{"formula": "amorphous In-Ga-Zn oxide (In:Ga:Zn = 1:2:1)", "case": "Zn atom (neighbours O at 1.94, 1.94 and 1.96 Å; H at 1.74 Å; nearest metal Zn at 3.14 Å; 1.74 Å from the defect) at an O vacancy holding one H (charge +1; as H on metal; the missing O was bonded to 1 In, 2 Ga and 1 Zn; nearest metals Zn at 1.9 Å, In at 2.0 Å, Ga at 2.4 Å, Ga at 2.9 Å and Ga at 3.2 Å)", "xc": "r2SCAN", "remark": "such values missed their lab check; a learned potential made the glass; includes a lasting rearrangement of the glass", "quadrupole coupling C_Q of ⁶⁷Zn [MHz]": 17.9, "field-gradient asymmetry η": 0.46}
{"formula": "a-InGaZnO4 (cooling rate 3 K/ps)", "case": "Zn atom (with a share of the trapped electrons; neighbours O at 2.01, 2.02 and 2.04 Å; nearest metal In at 2.65 Å; 1.52 Å from the defect) at an O vacancy (charge 0; the missing O was bonded to 2 In, 1 Ga and 1 Zn; nearest metals Zn at 1.5 Å, In at 1.9 Å, Ga at 2.1 Å, In at 3.0 Å and Ga at 3.6 Å)", "xc": "HSE06 on r2SCAN geometries", "remark": "such values missed their lab check; a learned potential made the glass; includes a lasting rearrangement of the glass", "quadrupole coupling C_Q of ⁶⁷Zn [MHz]": 21.9, "field-gradient asymmetry η": 0.30}
{"formula": "amorphous mixed oxide of indium, gallium and zinc in the atomic proportions 5:1:6", "case": "Zn atom (bonded to 4 O at 1.89 to 2.12 Å), defect-free quenched configuration #3", "xc": "HSE06 on r2SCAN geometries", "remark": "such values missed their lab check; a learned potential made the glass", "quadrupole coupling C_Q of ⁶⁷Zn [MHz]": 28.6}
{"formula": "In-Zn-O in the amorphous phase (In:Zn at. ratio 1:3)", "case": "Zn atom (bonded to 4 O; 2.79 Å from the defect) at an O vacancy holding one H (charge -1; as H on metal; the missing O was bonded to 1 In and 3 Zn; nearest metals Zn at 1.9 Å, Zn at 2.0 Å, Zn at 2.1 Å, In at 2.1 Å and Zn at 3.0 Å)", "xc": "r2SCAN", "remark": "such values missed their lab check; a learned potential made the glass; it may ionize in a larger cell; metals trap two of the electrons, and in HSE06 such forms are almost never as stable as charge +1", "quadrupole coupling C_Q of ⁶⁷Zn [MHz]": 30.2, "field-gradient asymmetry η": 0.18}
{"formula": "In-Zn-O in the amorphous phase (In:Zn at. ratio 1:5)", "case": "Zn atom (bonded to 4 O; 3.28 Å from the defect) at an O vacancy holding one H (charge -1; as H on metal; the missing O was bonded to 4 Zn; nearest metals Zn at 1.8 Å, Zn at 1.9 Å, Zn at 2.1 Å, Zn at 2.7 Å and Zn at 3.1 Å)", "xc": "r2SCAN", "remark": "such values missed their lab check; a learned potential made the glass; it may ionize in a larger cell; metals trap two of the electrons, and in HSE06 such forms are almost never as stable as charge +1", "quadrupole coupling C_Q of ⁶⁷Zn [MHz]": -18.1, "field-gradient asymmetry η": 0.73}
{"formula": "amorphous mixed oxide of indium, gallium and zinc in the atomic proportions 1:1:4", "case": "Zn atom (bonded to 5 O; 2.49 Å from the defect) at interstitial H (charge +1; as a hydroxyl; nearest metals In at 2.5 Å, Zn at 2.5 Å, Zn at 2.5 Å, Zn at 2.7 Å and In at 2.8 Å)", "xc": "HSE06 on r2SCAN geometries", "remark": "such values missed their lab check; a learned potential made the glass; includes a lasting rearrangement of the glass", "quadrupole coupling C_Q of ⁶⁷Zn [MHz]": 17.4}
{"formula": "amorphous mixed oxide of indium, gallium and zinc in the atomic proportions 3:1:2", "case": "Zn atom (bonded to 4 O; 3.98 Å from the defect) at interstitial H (charge -1; as H on metal; nearest metals In at 1.7 Å, Zn at 2.4 Å, Zn at 2.4 Å, Zn at 2.5 Å and In at 2.8 Å)", "xc": "r2SCAN", "remark": "such values missed their lab check; a learned potential made the glass; usually not the lowest form at this charge", "quadrupole coupling C_Q of ⁶⁷Zn [MHz]": -24.1, "field-gradient asymmetry η": 0.38}
{"formula": "In-Zn-O in the amorphous phase (In:Zn at. ratio 1:1)", "case": "Zn atom (bonded to 4 O; 3.97 Å from the defect) at interstitial H (charge +1; as a hydroxyl; nearest metals Zn at 2.4 Å, Zn at 2.6 Å, In at 2.6 Å, In at 2.8 Å and In at 3.0 Å)", "xc": "r2SCAN", "remark": "such values missed their lab check; a learned potential made the glass", "quadrupole coupling C_Q of ⁶⁷Zn [MHz]": 16.7, "field-gradient asymmetry η": 0.75}
{"formula": "Ga-Zn-O in the amorphous phase (Ga:Zn at. ratio 1:5)", "case": "Zn atom (bonded to 5 O at 2.05 to 2.18 Å), defect-free quenched configuration #1", "xc": "r2SCAN with semicore states", "remark": "such values missed their lab check; a learned potential made the glass", "quadrupole coupling C_Q of ⁶⁷Zn [MHz]": 16.2}
{"formula": "amorphous mixed oxide of indium, gallium and zinc in the atomic proportions 2:3:1", "case": "Zn atom (bonded to 4 O; 3.48 Å from the defect) at an O vacancy (charge +2; the missing O was bonded to 1 In and 2 Ga; nearest metals Ga at 2.2 Å, In at 2.3 Å, Ga at 2.4 Å, Ga at 3.4 Å and Zn at 3.5 Å)", "xc": "r2SCAN", "remark": "such values missed their lab check; a learned potential made the glass", "quadrupole coupling C_Q of ⁶⁷Zn [MHz]": 29.0, "field-gradient asymmetry η": 0.49}
{"formula": "amorphous mixed oxide of indium, gallium and zinc in the atomic proportions 2:1:2", "case": "Zn atom (bonded to 5 O; 3.14 Å from the defect) at interstitial H (charge -1; as a hydroxyl; nearest metals Zn at 2.5 Å, In at 2.7 Å, Ga at 2.7 Å, Ga at 2.9 Å and Ga at 3.0 Å)", "xc": "LAK on r2SCAN geometries", "remark": "such values missed their lab check; a learned potential made the glass; it may ionize in a larger cell; metals trap two of the electrons, and in HSE06 such forms are almost never as stable as charge +1; includes a lasting rearrangement of the glass", "quadrupole coupling C_Q of ⁶⁷Zn [MHz]": -15.9}
{"formula": "Ga-Zn-O in the amorphous phase (Ga:Zn at. ratio 1:2)", "case": "Zn atom (bonded to 4 O and 1 H; to 4 O without the defect; 1.70 Å from the defect) at interstitial H (charge -1; as H on metal; nearest metals Zn at 1.6 Å, Zn at 1.7 Å, Zn at 2.9 Å, Ga at 3.0 Å and Zn at 3.2 Å)", "xc": "HSE06 on r2SCAN geometries", "remark": "such values missed their lab check; a learned potential made the glass; usually not the lowest form at this charge", "quadrupole coupling C_Q of ⁶⁷Zn [MHz]": 15.9}
{"formula": "amorphous In-Ga-Zn oxide (In:Ga:Zn = 4:2:3)", "case": "Zn atom (bonded to 4 O; 3.16 Å from the defect) at interstitial H (charge +1; as a hydroxyl; nearest metals Zn at 2.3 Å, Zn at 2.6 Å, Zn at 2.7 Å, In at 2.8 Å and In at 2.8 Å)", "xc": "LAK on r2SCAN geometries", "remark": "such values missed their lab check; a learned potential made the glass", "quadrupole coupling C_Q of ⁶⁷Zn [MHz]": 21.9}
{"formula": "amorphous Ga-Zn oxide (Ga:Zn = 1:1)", "case": "Zn atom (bonded to 4 O at 1.90 to 2.07 Å), defect-free, quenched sample 1", "xc": "r2SCAN with semicore states", "remark": "such values missed their lab check; a learned potential made the glass", "quadrupole coupling C_Q of ⁶⁷Zn [MHz]": -25.5}
{"formula": "amorphous mixed oxide of indium, gallium and zinc in the atomic proportions 3:2:1", "case": "Zn atom (bonded to 4 O at 1.94 to 2.13 Å), defect-free quenched configuration #1", "xc": "r2SCAN with semicore states", "remark": "such values missed their lab check; a learned potential made the glass", "quadrupole coupling C_Q of ⁶⁷Zn [MHz]": 27.9}
{"formula": "amorphous mixed oxide of indium, gallium and zinc in the atomic proportions 2:1:1", "case": "Zn atom (bonded to 4 O; 3.74 Å from the defect) at an O vacancy holding two H (charge +2; as one H on metal and a hydroxyl; the missing O was bonded to 1 In, 1 Ga and 1 Zn; nearest metals Ga at 1.8 Å, Zn at 2.1 Å, In at 2.1 Å, Ga at 3.0 Å and Zn at 3.6 Å)", "xc": "HSE06 on r2SCAN geometries", "remark": "such values missed their lab check; a learned potential made the glass; includes a lasting rearrangement of the glass", "quadrupole coupling C_Q of ⁶⁷Zn [MHz]": 26.5}
{"formula": "In-Zn-O in the amorphous phase (In:Zn at. ratio 2:1)", "case": "Zn atom (bonded to 4 O; 3.13 Å from the defect) at interstitial H (charge +1; as a hydroxyl; nearest metals Zn at 2.4 Å, Zn at 2.5 Å, In at 2.6 Å, In at 2.7 Å and In at 2.9 Å)", "xc": "r2SCAN", "remark": "such values missed their lab check; a learned potential made the glass", "quadrupole coupling C_Q of ⁶⁷Zn [MHz]": 17.1, "field-gradient asymmetry η": 0.74}
{"formula": "amorphous mixed oxide of indium, gallium and zinc in the atomic proportions 1:1:2", "case": "Zn atom (with a share of the trapped electrons; neighbours O at 1.97, 2.00 and 2.01 Å; nearest metal In at 2.53 Å; 2.34 Å from the defect) at an O vacancy holding one H (charge -1; as H on metal; the missing O was bonded to 1 In, 1 Ga and 2 Zn; nearest metals Zn at 2.1 Å, In at 2.3 Å, Zn at 2.3 Å, Ga at 2.5 Å and Ga at 3.4 Å)", "xc": "HSE06 on r2SCAN geometries", "remark": "such values missed their lab check; a learned potential made the glass; metals trap two of the electrons, and in HSE06 such forms are almost never as stable as charge +1; includes a lasting rearrangement of the glass", "quadrupole coupling C_Q of ⁶⁷Zn [MHz]": 18.4, "field-gradient asymmetry η": 0.33}
{"formula": "amorphous mixed oxide of indium, gallium and zinc in the atomic proportions 1:3:6", "case": "Zn atom (bonded to 5 O; 3.29 Å from the defect) at an O vacancy holding one H (charge +1; as H on metal; the missing O was bonded to 1 Ga and 3 Zn; nearest metals Zn at 1.8 Å, Zn at 1.9 Å, Zn at 2.3 Å, Ga at 2.8 Å and Zn at 3.3 Å)", "xc": "LAK on r2SCAN geometries", "remark": "such values missed their lab check; a learned potential made the glass", "quadrupole coupling C_Q of ⁶⁷Zn [MHz]": 14.2}
{"formula": "Ga-Zn-O in the amorphous phase (Ga:Zn at. ratio 2:1)", "case": "Zn atom (bonded to 3 O and 1 H; to 4 O without the defect; 1.80 Å from the defect) at interstitial H (charge -1; as H on metal; nearest metals Ga at 1.6 Å, Zn at 1.8 Å, Ga at 2.9 Å, Ga at 3.2 Å and Zn at 3.2 Å)", "xc": "HSE06 on r2SCAN geometries", "remark": "such values missed their lab check; a learned potential made the glass; usually not the lowest form at this charge; includes a lasting rearrangement of the glass; the sign means little, as η is near 1", "quadrupole coupling C_Q of ⁶⁷Zn [MHz]": -24.8}
{"formula": "amorphous In-Ga-Zn oxide (In:Ga:Zn = 1:4:1)", "case": "Zn atom (bonded to 4 O; 2.73 Å from the defect) at an O vacancy holding one H (charge +1; as H on metal; the missing O was bonded to 3 Ga; nearest metals Ga at 1.8 Å, Ga at 2.3 Å, Ga at 2.8 Å, Ga at 3.0 Å and Ga at 3.1 Å)", "xc": "r2SCAN", "remark": "such values missed their lab check; a learned potential made the glass", "quadrupole coupling C_Q of ⁶⁷Zn [MHz]": 17.2, "field-gradient asymmetry η": 0.73}
{"formula": "amorphous In-Ga-Zn oxide (In:Ga:Zn = 2:1:3)", "case": "Zn atom (bonded to 4 O at 1.98 to 2.06 Å), defect-free, quenched sample 1", "xc": "r2SCAN", "remark": "such values missed their lab check; a learned potential made the glass", "quadrupole coupling C_Q of ⁶⁷Zn [MHz]": 13.4, "field-gradient asymmetry η": 0.79}